| formula | space group | method | remark | formation energy per atom [eV per atom] |
|---|---|---|---|---|
| monoclinic Sr2CuPBi | P2_1/m | LDA | - | -0.74 |
| monoclinic Pt2NiCu3 | C2/m | r²SCAN | - | -0.12 |
| triclinic K4In4As3P | P1 | r²SCAN+SOC | doubtful: it includes the strain energy of another functional's geometry | -0.57 |
| trigonal Mg5HgS4Te2 | P3m1 | WC | - | -0.99 |